Computed values

| Formula | Symmetry | System | Theory | Remark | net spin magnetisation per cell [μ_B] |
|---|---|---|---|---|---|
| SrFeGa4 | Pmma | Ge substituting for Ga (4-fold site), 1 in 16 | r2SCAN+rVV10 | doubtful: a label or description may not fit the structure that was computed | 6.071 |